## GeSiCSn (space group P3m1, #156)
WC results
DOS within ~0.4 eV of E_F: 0.093 states/eV per atom

## ZrS2, isolated sheet, double layer, interlayer rotation 180°, S–S eclipsed across the interface
SCAN results
electron affinity: 5.44 eV

## chalcopyrite AgInSe2 (space group I-42d, #122)
PBE results
remark: doubtful: it includes the strain energy of another functional's geometry
formation enthalpy: -0.42 eV/atom
experiment: formation enthalpy = -241.8 kJ/mol

## MoTe2, isolated sheet
r²SCAN results
electron affinity: 3.78 eV